First-principles data

compound & space group & method & remark & energy of mixing from SrCaF4 and SrMgF4 in the P4/mmm structure [meV/atom] \\
\hline
Sr2CaMgF8 & I4/mmm & HSE03 & doubtful: it includes the strain energy of another functional's geometry & 4.103 \\